Computed values

r2SCAN+U predicts that NiIn<sub>2</sub>O<sub>5</sub> [P-1, #2] (remark: the magnetic order is undecided) has a net moment of 0.1 μB/atom.
r²SCAN gives KLi6Ni2N3 [P-3m1] a net moment of 0.0 μB/atom.
r2SCAN+U predicts that Ba<sub>2</sub>CoO<sub>4</sub> [P2<sub>1</sub>/c, #14] has a net moment of 0.0 μB/atom.
r²SCAN predicts that KOsBeH<sub>7</sub> [P-1, #2] has a net moment of 0.0 μB/atom.
r²SCAN gives TiMo<sub>3</sub>Sn<sub>2</sub> [C2/m, #12] a net moment of 0.0 μB/atom.
r²SCAN gives La<sub>6</sub>MnTe<sub>2</sub> [P-62m, #189] a net moment of 0.0 μB/atom.
r²SCAN gives Ti<sub>2</sub>Co<sub>3</sub>CuGa<sub>2</sub> [Pn-3m, #224] a net moment of 0.0 μB/atom.
r²SCAN gives LiB<sub>2</sub>O<sub>2</sub>N [I-4m2, #119] a net moment of 0.0 μB/atom.
r2SCANh gives NaTmZnWO<sub>6</sub> [P2<sub>1</sub>, #4] (remark: 4f moments left out) a net moment of 0.0 μB/atom.
r2SCAN+rVV10 gives ordered In<sub>0.5</sub>Ga<sub>1.5</sub>Se<sub>3</sub> [P3<sub>1</sub>, #144] a net moment of 0.0 μB/atom.
r²SCAN predicts that TiIr2O6 [P-421m] (remark: the magnetic order is undecided) has a net moment of 0.1 μB/atom.
r2SCAN+rVV10 gives AuSb<sub>4</sub>P<sub>5</sub> [P2, #3] a net moment of 0.0 μB/atom.
r²SCAN predicts that Zr<sub>2</sub>Mn<sub>3</sub>Al [R-3m, #166] has a net moment of 0.0 μB/atom.
r²SCAN gives MgVBe2 [P3m1] (remark: the magnetic order is undecided) a net moment of 0.0 μB/atom.
r²SCAN predicts that anti-Ruddlesden–Popper Ca<sub>4</sub>As<sub>2</sub>O has a net moment of 0.0 μB/atom.
r2SCAN+U predicts that YMnBO5 [P21/c] has a net moment of 0.0 μB/atom.
r²SCAN predicts that Sn<sub>5</sub>Ge<sub>4</sub> [C2/m, #12] has a net moment of 0.0 μB/atom.
r²SCAN gives MgTa2N4 [P41212] a net moment of 0.0 μB/atom.
r²SCAN predicts that Ba<sub>2</sub>N [P-3m1, #164] has a net moment of 0.0 μB/atom.
r²SCAN gives Mg<sub>2</sub>CrTiN<sub>4</sub> [C2/m, #12] (remark: the magnetic order is undecided) a net moment of 0.2 μB/atom.
r²SCAN gives Ca2Sc2O5 [Cmcm] a net moment of 0.0 μB/atom.
r²SCAN predicts that MnAl<sub>2</sub> [C2/c, #15] has a net moment of 0.0 μB/atom.
r2SCAN+U gives Cd<sub>3</sub>Ni<sub>2</sub>SnO<sub>7</sub> [R-3m, #166] a net moment of 0.0 μB/atom.
r²SCAN predicts that Ba<sub>2</sub>SrFeN<sub>3</sub> [P-1, #2] has a net moment of 0.0 μB/atom.
r²SCAN predicts that YRhZnSi [I4<sub>1</sub>/amd, #141] has a net moment of 0.0 μB/atom.
r2SCAN+rVV10 gives Ti<sub>2</sub>SnO<sub>5</sub> [P-3, #147] a net moment of 0.0 μB/atom.
r²SCAN predicts that Ga2Ge3N4 [P-1] has a net moment of 0.0 μB/atom.
r²SCAN gives Sr<sub>2</sub>SnWO<sub>6</sub> [R-3, #148] a net moment of 0.0 μB/atom.
r²SCAN predicts that MoMn<sub>2</sub>C [C2/c, #15] has a net moment of 0.0 μB/atom.
r2SCAN+rVV10 gives IrO(NO<sub>3</sub>)<sub>2</sub> [P1, #1] a net moment of 0.1 μB/atom.
OFR2 predicts that CuAl2-type FeGe<sub>2</sub> has a net moment of 0.0 μB/atom.
r²SCAN predicts that WFe<sub>2</sub>CoP<sub>2</sub> [Pmn2<sub>1</sub>, #31] has a net moment of 0.8 μB/atom.